monoclinic Ga₅N₂As₃ in C2, no. 5 ((100) biaxial strain, ε = -2%) was studied in GGA-PBEsol, where its longest distance from N to its first shell of neighbours equals 2.023 Å and its strain normal to the (100) plane equals 1.720 %.
orthorhombic InB₇N₈ in Amm2, no. 38 (pressure: 1 GPa) was studied in rev-vdW-DF2, where its longest distance from N to its first shell of neighbours equals 1.571 Å and its change in volume equals -2.555 %.
Within GGA-PBE, orthorhombic niobium vanadium nitride (NbVN₂) in Pmma, no. 51 is found to have a longest distance from N to its first shell of neighbours of 2.157 Å.
Within GGA-PBE, orthorhombic ScY₂AsN₄ in Pmm2, no. 25 (pressure: 4 GPa) is found to have a longest distance from N to its first shell of neighbours of 2.362 Å and a change in volume of -2.886 %.
Within r²SCAN, orthorhombic niobium molybdenum nitride (Nb₃MoN₄) in Pmm2, no. 25 (+3% [010] uniaxial strain) is found to have a longest distance from N to its first shell of neighbours of 2.257 Å and a mean transverse strain of -0.583 %.
monoclinic yttrium scandium aluminum nitride (YScAl₂N₄) in P2/m, no. 10 ((001) biaxial strain, ε = -1.5%) was studied in DFT-LDA, where its longest distance from N to its first shell of neighbours equals 2.268 Å and its strain normal to the (001) plane equals 0.659 %.
Within GGA-PBEsol, monoclinic yttrium scandium indium nitride (Y₄Sc₃InN₈) in P2/m, no. 10 (+1% [001] uniaxial strain) is found to have a longest distance from N to its first shell of neighbours of 2.420 Å and a mean transverse strain of -0.199 %.
orthorhombic BN (boron nitride) in Fmm2, no. 42 was studied in rev-vdW-DF2, where its longest distance from N to its first shell of neighbours equals 1.450 Å.
LiMn2N2F2 in Cm (+0.5% biaxial strain in the (001) plane) was studied in GGA-PBE (remark: not the ground state), where its longest distance from N to its first shell of neighbours equals 2.121 Å and its strain normal to the (001) plane equals -0.330 %.
Within r²SCAN, orthorhombic hafnium titanium nitride (HfTiN) in Cmmm, no. 65 (-0.5% [100] uniaxial strain) is found to have a longest distance from N to its first shell of neighbours of 2.219 Å and a mean transverse strain of 0.093 %.
VNCl in Cmmm (at 4 GPa) was studied in GGA-PBE, where its longest distance from N to its first shell of neighbours equals 1.958 Å and its change in volume equals -3.146 %.
Within GGA-PBEsol, MgZnSi2N4 in Pc (+2.4% uniaxial strain along [010]) is found to have a longest distance from N to its first shell of neighbours of 1.784 Å and a mean transverse strain of -0.597 %.